{"compound": "2H-silver aluminium oxide", "system": "Re substituting for Al (ReAl), on 1 of 8 sublattice sites", "method": "DFT (PBEsol)", "substitution energy [eV]": 6.8}
{"compound": "tetragonal Mn₂GeS₄", "space_group": "I4₁/amd", "system": "Br substituting for S (BrS), on 1 of 16 sublattice sites", "method": "r2SCAN meta-GGA", "density of states within about 0.4 eV of the Fermi level [states/eV per atom]": 0.303, "spin polarisation near the Fermi level [%]": 64.39, "net spin moment of the cell [μB]": 33.11, "largest spin moment on one atom [μB]": 4.067}
{"compound": "Nb2WMo6", "space_group": "C2/m", "system": "(100) surface, 6.1 Å film", "method": "DFT (PBEsol)", "surface energy [J/m2]": 3.4}
{"compound": "SrCaMnSe3", "space_group": "Cmcm", "system": "I substituting for Se (6-fold site), 1 in 18", "method": "r2SCAN meta-GGA", "remark": "not the ground state", "net spin moment of the cell [μB]": 29, "largest spin moment on one atom [μB]": 4.331}
{"compound": "CrF5", "space_group": "C2/c", "system": "neutral F vacancy (site 3 of 3), 36-atom cell", "method": "r2SCAN meta-GGA", "net spin moment of the cell [μB]": 7, "largest spin moment on one atom [μB]": 1.554}
{"compound": "rhombohedral Zr₂Rh₃Si", "space_group": "R3̄m", "system": "In substituting for Si (InSi), on 1 of 4 sublattice sites", "method": "HSE06 hybrid DFT", "density of states within about 0.4 eV of the Fermi level [states/eV per atom]": 0.430}
{"compound": "rhombohedral Li₂AgTlCl₆", "space_group": "R3", "system": "Ti substituting for Tl (TiTl), on 1 of 4 sublattice sites", "method": "r2SCAN meta-GGA", "calculated widest gap near the Fermi level [eV]": 1.091, "calculated gap between filled and empty levels [eV]": 0.000}
{"compound": "orthorhombic NaRuO₂", "space_group": "Pnnm", "method": "r2SCAN meta-GGA", "density of states within about 0.4 eV of the Fermi level [states/eV per atom]": 0.503}